When the 119Sn Mössbauer spectrum of Pd4InSn [C2/m] is calculated with r²SCAN, the isomer shift at Sn nuclei (CaSnO3 or SnO2 standard) is 1.44 mm/s, the Sn quadrupole splitting is -0.32 mm/s, the electric field gradient (EFG) V_zz at tin nuclei is 3.34 ×10²¹ V/m² and the asymmetry parameter η of the Sn EFG tensor is 0.95.

We ran r²SCAN on 119Sn Mössbauer spectroscopy of La8NiSn2 [C2/m] and found that its isomer shift at Sn nuclei (CaSnO3 or SnO2 standard) is 1.81 mm/s, its Sn quadrupole splitting is 0.47 mm/s, its electric field gradient (EFG) V_zz at tin nuclei is -5.29 ×10²¹ V/m² and its asymmetry parameter η of the Sn EFG tensor is 0.62.